Calculated properties

Ta2Ni2GeSi [Pmc21], (010) surface, 7.1 Å film / DFT (r2SCAN) / mean NN distance: 2.403 angstrom / film thickness (nucleus to nucleus): 5.875 angstrom / min. internuclear distance: 2.285 angstrom
RhIr<sub>2</sub>Sc<sub>4</sub>(0001) [R-3m, no. 166], 14.6-Å-thick slab / DFT (r2SCAN) / mean NN distance: 2.717 angstrom / film thickness (nucleus to nucleus): 12.78 angstrom / min. internuclear distance: 2.682 angstrom
Ga<sub>2</sub>In<sub>3</sub>P<sub>3</sub>Sb<sub>2</sub>(010) [Cm, no. 8], 4.2-Å-thick slab / hybrid DFT (HSE06) / mean NN distance: 2.447 angstrom / film thickness (nucleus to nucleus): 3.644 angstrom / min. internuclear distance: 2.293 angstrom
InCuCa(10-10) [P-62m, no. 189], 6.4-Å-thick slab / DFT (r2SCAN) / mean NN distance: 2.768 angstrom / film thickness (nucleus to nucleus): 5.031 angstrom / min. internuclear distance: 2.672 angstrom